Calculated properties

the first intermediate in the aqueous cleavage of the Sn-O bond of Sn(OH)3-OSn(OH)3 (a cluster model of SnO2) by F⁻ (6 further explicit waters, etchant at 1 mol/L, a path on which the metal first binds the new group; at this point: with the bond whole and a new group other than water on the metal) was studied in ωB97M-V/SMD//B3LYP-D4, where its WBI of the Sn–O bond to the leaving group equals 0.42, its IAO charge on the central Sn atom equals 1.97 e, its q_IAO(leaving O) equals -0.86 e and its Wiberg bond index of the newly formed Sn–F bond equals 0.42. TS1 (Sn(OH)₂F-OSn(OH)₃ + HF, Sn–O cleavage, SnO₂ cluster model, aq.) (3 further explicit waters, etchant at 1 mol/L, a path on which the metal first binds the new group; at this point: Sn-F forms and 2 H transfers) was studied in ωB97M-V/SMD//B3LYP-D4, where its WBI of the Sn–O bond to the leaving group equals 0.39, its IAO charge on the central Sn atom equals 2.02 e, its q_IAO(leaving O) equals -0.85 e and its Sn-F WBO (bond being formed) equals 0.04. Within ωB97M-V/SMD//B3LYP-D4, the first transition state in the aqueous cleavage of the Sn-O bond of Sn(OH)3-OIn(OH)2(H2O) (a cluster model of an oxide of In, Ga, Zn or Sn, such as IGZO or ITO) by HF2⁻ (3 further explicit waters, etchant at 1 mol/L, a path on which the metal first binds the new group; at this point: Sn-F forms and H transfer) is found to have a WBI of the Sn–O bond to the leaving group of 0.42, an IAO charge on the central Sn atom of 1.95 e, a q_IAO(leaving O) of -0.89 e and a Sn-F WBO (bond being formed) of 0.04. the aqueous Sn–O cleavage intermediate of Sn(OH)₃-OSn(OH)₃ (cluster model for SnO₂) with Cl⁻ as the attacking species (3 further explicit waters, etchant at 1 mol/L, a path on which the metal first binds the new group; at this point: with the bond whole and a new group other than water on the metal) was studied in ωB97M-V/SMD//B3LYP-D4, where its WBI of the Sn–O bond to the leaving group equals 0.40, its IAO charge on the central Sn atom equals 1.83 e, its q_IAO(leaving O) equals -0.86 e and its Wiberg bond index of the newly formed Sn–Cl bond equals 0.60.